First-principles data

According to r2SCAN meta-GGA, the N_i^0 defect in Zr10In3Bi3 (space group P-62m, hexagonal) (32-atom supercell) has a DOS within ~0.4 eV of EF of 0.633 states/eV per atom.
According to r2SCAN meta-GGA, IrPt2Zn (space group Cmmm, orthorhombic) has a DOS within ~0.4 eV of EF of 0.675 states/eV per atom.